Calculated properties

- monoclinic HfTeSe4 (C2/m, no. 12): r²SCAN+D3(BJ) mean atomic volume 27 A^3/atom